First-principles data

Q: What does PBEsol+DMFT give for eta-Fe₅Si₃?
A: The largest long-lived d-shell local moment in the paramagnetic state is 1.066 Bohr magnetons and the largest instantaneous d-shell moment m_inst is 1.992 Bohr magnetons.